First-principles data

intermetallic CsBa in Pm-3m was studied in GGA-PBE, where its polycrystalline transverse sound velocity equals 1.555 km s⁻¹ and its elastic-constant Debye temperature TD equals 125.7 K.